Calculated properties

- Co2Ni2RuSi10 (space group #160), uniaxially strained by +2.4% along [0001]: r2SCAN avg. transverse strain εT -0.637 %
- dhcp Al, (0001)-plane biaxial strain: +0.75%: PBEsol (remark: without LO-TO splitting) highest optical phonon frequency at Γ 323 cm-1
- AlFe2Se2 (space group #139): HSE06 theoretical bandgap 0.00 eV
- Hf2NTl (space group #160): PBEsol enthalpy of formation -1.07 eV/atom
- Sn2Pb3Si3 (space group Amm2): revTPSS enthalpy of formation 0.40 eV/atom
- tetragonal CaO3Ti, uniaxially strained by +1.6% along [100]: r2SCAN (remark: doubtful) hole effective mass (harmonic mean over directions) 1.890 mₑ
- O5Pr2S2Zr2 (space group #139), external pressure of 2.5 GPa: TASK largest local spin magnetic moment μ_spin 1.856 Bohr magnetons
- zinc blende BeTe, shear strain of +6.75% between the [110] and [001] directions: r2SCAN energy difference ΔE with respect to the unstrained lattice 16.85 meV atom⁻¹, shear stress τ 3.530 GPa
- Fe3Ge2La (space group #194), spin-polarized, FM: r2SCAN magnetic moment 1.16 μB/atom
- Al6GaNP6 (space group #8): HSE06 theoretical bandgap 1.69 eV
- SrY4Se5 (space group R-3m): r2SCAN atomic volume 25.0 Å³/atom
- BiTeU (space group #129), (001) plane strained biaxially by +3%, remaining dimensions unchanged: rVV10 mean density of states in a window of roughly ±0.2 eV centred on EF 1.484 states/eV per atom, spin polarization around the Fermi energy 85.79 %, largest local spin magnetic moment μ_spin 2.630 Bohr magnetons, energy difference ΔE with respect to the unstrained lattice 24.73 meV atom⁻¹, average in-plane stress (σxx + σyy)/2 (tensile > 0) 3.859 GPa
- FeGaIn (space group #47): LDA magnetic moment 0.00 μB/atom
- BIn3N8Y4 (space group #156), external pressure of 2.5 GPa: r2SCAN average electron effective mass 0.13 mₑ
- GeHfIrLi (space group #216): RPA@r2SCAN (remark: doubtful: it includes the strain energy of another functional's geometry) enthalpy of formation -0.76 eV/atom
- CoInRe (space group #107): MACE-MPA-0 (machine-learned potential) isotropic shear modulus μ (Hill approximation) 65.67 GPa, polycrystalline Young's modulus (Hill) 173.1 GPa, elastic tensor component C11 263.4 GPa, elastic tensor component C12 107.3 GPa, elastic tensor component C13 119.3 GPa, elastic tensor component C33 211.6 GPa